Simulation summary

HSE06 predicts that wurtzite zinc(II) oxide ([11-20] axis strained uniaxially by -1%) has a calculated smallest direct gap of 2.496 eV, an energy relative to the unstrained cell of 0.497 meV/atom and a uniaxial stress, positive in tension of -1.330 GPa. Experiment gives unstrained ZnO (wurtzite, P63mc) a band gap of 3.35 eV (300 K, direct).
N12 predicts that InAl3P3Bi (space group P3m1) has a volume of 23.5 Å³ per atom.
r2SCAN gives CaAuAs (space group P-6m2) a lattice constant a of 4.362 Å, a lattice constant c of 4.140 Å, a density of 7.595 g/cm³, a mean distance to the nearest neighbour of 2.765 Å, a shortest distance from Au to its first shell of neighbours of 2.518 Å and a longest distance from Au to its first shell of neighbours of 2.518 Å.
vdW-DF2 gives LiFe2SiP (space group I4mm) a calculated band gap of 0.00 eV.
PBEsol gives Al5AsSb4 (space group Imm2) a volume of 27.9 Å³ per atom.
r2SCAN predicts that Ti2CoIr2CuGa2 (space group P-4m2) has a density of states within about 0.2 eV of the Fermi level of 0.539 states/eV per atom, a spin polarisation near the Fermi level of 34.34 % and a largest spin moment on one atom of 1.496 μB.
HSE06 predicts that ordered AuIn0.5Al0.5SSe (space group C2) has a lattice constant a of 8.190 Å, a lattice constant b of 11.56 Å, a lattice constant c of 5.862 Å, a density of 6.165 g/cm³, a mean distance to the nearest neighbour of 2.363 Å and a β of the conventional cell of 132.6 °.
HSE06 predicts that Cs2K2OAt2 (space group I4/mmm) (lattice parameters set to Cs2Rb2OAt2 values) has a lowest optical phonon at the zone centre (negative if imaginary) of 27.11 cm⁻¹.
rVV10 predicts that ordered ZrS0.5Se0.5Te (space group P3m1) has a volume of 28.0 Å³ per atom.
HSE06 predicts that Hf2Ti2N3 (space group I4/mmm) (remark: doubtful: it includes the strain energy of another functional's geometry) has an energy of formation of -1.55 eV per atom.
r2SCAN+SOC gives Sc3Cu2Zn3 (space group P-62m) (lattice parameters set to Sc3Pd2Zn3 values) a density of states within about 0.2 eV of the Fermi level of 0.819 states/eV per atom.
r2SCAN gives MgYScIn (space group F-43m) a density of states within about 0.2 eV of the Fermi level of 0.713 states/eV per atom, a mean Fermi velocity of 2.986 10⁵ m/s, a Drude plasma energy (mean over directions) of 2.828 eV and a resistivity times mean free path, ρλ (mean over directions) of 20.83 10⁻¹⁶ Ω m².